We ran LAK + Landauer transport on Ru at the Σ7 (111) twist grain boundary of fcc Cu (Cu-site substitution, solute areal density 0.86 nm⁻²) (remark: the same calculation in r2SCAN missed its lab check on pure metals' clean boundaries; the solute hardly binds there; the solute's site lies off the boundary plane; the solute changed the boundary's structure; may not be converged) and found that its specific resistance added to the clean boundary's is 0.135 fΩ m², its specific resistance is 0.239 fΩ m², its mean electron reflection probability is 21.1 % and its Landauer conductance per area is 0.8807 ×10¹⁵ S/m².